Calculated properties

Crystal & Symmetry & Case & Functional & Remark & Result & observed \\
\hline
ordered Ga$_{2}$Se$_{1.5}$Te$_{1.5}$ & Cm & - & r2SCAN & - & lattice constant a 13.35 Å; lattice constant b 4.081 Å; lattice constant c 11.79 Å & - \\
Al$_{3}$Pd$_{3}$PtGe & R3 & neutral Pt vacancy ($\mathrm{V_{Pt}}$), periodic cell with 32 atoms & r2SCAN & - & mean outward shift of the defect site's first shell of neighbours -0.052 Å; largest shift of a host atom 0.172 Å & - \\
(100) RuK$_{2}$Cl$_{4}$Br$_{2}$ surface & I4/mmm & film 10.4 angstroms in thickness & HSE06 & - & electron affinity 5.55 eV & - \\
(010) ordered Mg$_{0.5}$Cd$_{0.5}$S$_{0.5}$Se$_{0.5}$ surface & Pm & film 6.2 angstroms in thickness & LDA & doubtful: it includes the strain energy of another functional's geometry & surface energy 0.59 J/m² & - \\
(010) SnNiPd surface & P2$_{1}$/m & film 9.4 angstroms in thickness & HSE06 & - & calculated band gap 0.00 eV & - \\
ZrP$_{2}$O$_{6}$F$_{2}$ & P-3m1 & ultrathin sheet, N = 2 layers & HSE06+D3 & - & electron affinity 3.10 eV & - \\
HfZr2TaS8 & C2/m & - & r2SCAN+SOC & - & density of states within about 0.4 eV of the Fermi level 0.287 states/eV per atom & - \\
Cu$_{3}$AsSe$_{4}$ & P-43m & Sb-on-As substitution ($\mathrm{Sb_{As}}$), 1 in every 8 substituted & r2SCAN+SOC & doubtful: it includes the strain energy of another functional's geometry & substitution energy -0.33 eV & - \\
Zr$_{5}$Si$_{2}$As & Fmmm & neutral N at an interstitial site ($\mathrm{N_{i}}$), supercell size: 32 atoms, reference: pure elements & r2SCAN+rVV10 & - & formation energy -2.73 eV & - \\
Pd$_{3}$Co$_{4}$Fe & Pm & - & PET-OMat-S (machine-learned potential) & - & volume 12.9 Å³ per atom & - \\
TiN$_{3}$Cl$_{3}$ & P-1 & S-on-Cl substitution ($\mathrm{S_{Cl}}$) (site 2 of 3), 1 in every 12 substituted & rVV10 & - & net spin moment of the cell 1 μB; largest spin moment on one atom 0.557 μB & - \\
Mg2GeSe4 & I-42m & (101) surface, 15.7 Å film & TASK & - & calculated band gap 2.69 eV & bulk Mg2GeSe4 (orthorhombic, Pnma): band gap 2.02 eV (single crystal) \\
(100) Al$_{2}$Ti surface & Pmmn & film 7.7 angstroms in thickness & r2SCAN+rVV10 & - & density of states within about 0.2 eV of the Fermi level 0.797 states/eV per atom & - \\
ordered Cs$_{0.5}$Rb$_{1.5}$NaAs & P3m1 & - & MACE-MPA-0 (machine-learned potential) & - & formation energy -0.32 eV per atom & - \\
(100) Sc$_{2}$GeTe$_{4}$ surface & I-4m2 & film 8.7 angstroms in thickness & HSEsol & - & electron affinity 3.96 eV & - \\
NiMn$_{2}$PdPt$_{2}$Fe$_{2}$ & C2/m & - & r2SCAN & doubtful: it relaxed to a cell whose proportions differ from the given one's by over 8% & magnetic moment 2.04 μB per atom & - \\